DFT results

[PET-OMAD-S (machine-learned potential)] trigonal ScAgS2 (space group P-3m1, no. 164): volume = 18.4 Å³/atom